r²SCAN+rVV10 gives the etch step (*O)2SiF2 + H(g) → (*O)SiF2• + *OH (H• breaking the Si-O back bond, from the O side; once the site has reacted with 1 HF) on amorphous SiO2 with 4.1 OH per nm² (at a site with one Si that starts bonded to F at 1.57, F at 1.58, O at 1.60 and O at 1.61 Å, whose 1.61 Å bond breaks, 1.45 nm² cell) (remark: one patch of a glass that a learned potential made; one site of one small amorphous model; the surface is metastable, as it has a lower form) a zero-point correction to the activation barrier (from the adsorbed state) of 0.05 eV, a zero-point correction to the transition-state energy (relative to the separated reactants) of 0.08 eV, a zero-point correction to the adsorption energy before reaction of 0.02 eV and a zero-point correction to the reaction energy (from the separated reactants to the product) of 0.24 eV.